DFT results

Mn$_9$Lu$_7$Te$_{32}$ (No. 99) / r2SCAN+rVV10 / ρ: 6.70 g/cc / E$_{hull}$ (compound itself excluded from the hull): 68 meV/atom / cohesive energy per atom: 3.71 eV/atom / density of states at the Fermi level: 0.18 per eV per atom
calcium peroxide (No. 15) / r2SCAN+rVV10 / ρ: 3.28 g/cc / E$_{hull}$ (compound itself excluded from the hull): -17 meV/atom / cohesive energy per atom: 4.86 eV/atom; vs measured: CaO2 (I4/mmm): density = 3.23 g/cm³